Computed values

r²SCAN+rVV10 gives aluminum strontium silicon barium oxynitride glass (Al0.45Sr0.27Si0.23Ba0.05O0.853N0.401) (remark: a learned potential made the glass) a Cahill-Watson-Pohl minimum thermal conductivity at T = 300 K of 1.0 W/m-K, a κ_min (Cahill-Pohl, high-T limit) of 1.2 W/m-K, a speed of sound (longitudinal) of 5.98 km s⁻¹ and a transverse sound velocity v_t of 3.25 km s⁻¹. r²SCAN+rVV10 gives arsenic-sulfur glass (40 at.% As and 60 at.% S) (remark: a learned potential made the glass; its conductivities tend to be high) a Cahill-Watson-Pohl minimum thermal conductivity at T = 300 K of 0.33 W/m-K, a κ_min (Cahill-Pohl, high-T limit) of 0.33 W/m-K, a speed of sound (longitudinal) of 2.54 km s⁻¹ and a transverse sound velocity v_t of 1.37 km s⁻¹.